Y₂NiGe, (010) film, film thickness ~8 Å, plane indexed on the ordered lattice, Pd replacing the outermost Ni atoms; HSE06 hybrid DFT; workfunction 3.3 eV
Y₂Ni₂Te(11-20) surface (P-6m2, No. 187), d_slab = 8.0 Å; r2SCAN meta-GGA; workfunction 3.7 eV
RuCoNiAl, (100) film, thickness of about 7 Å, with substitution of the outermost Al by Ir; DFT (PBEsol); workfunction 5.1 eV
Ge3Se4 (C2/m), (110) surface, 3.6 Å film; DFT (PBEsol) (remark: doubtful); workfunction 4.7 eV
ZrIrPtZn(100) surface (I-4m2, No. 119), d_slab = 4.1 Å; MGGAC; workfunction 4.2 eV
Ca₃Mg₂Al, (110) film, thickness of about 11 Å, with substitution of the outermost Ca by Ba; r2SCAN meta-GGA; workfunction 2.2 eV
CoPdSi(100) surface (P4/nmm, No. 129), d_slab = 7.0 Å; BEEF-vdW; workfunction 5.0 eV
ScInGa₂N₄(010) surface (C2/m, No. 12), d_slab = 7.8 Å; DFT (PBEsol); workfunction 4.5 eV
Fe₂TlS₂(100) surface (I4/mmm, No. 139), d_slab = 3.6 Å; DFT (PBEsol); workfunction 4.6 eV
In₂AlSb₃(100) surface (Pmmn, No. 59), d_slab = 10.0 Å; SOGGA; workfunction 4.1 eV
TaNbSn(100) surface (I4mm, No. 107), d_slab = 8.8 Å; HSE06 hybrid DFT; workfunction 4.0 eV
SnSb₃Te₆, tellurium-site selenium (site 3 of 6) in a sheet, 1/12 substitution; HSE06 hybrid DFT; workfunction 5.0 eV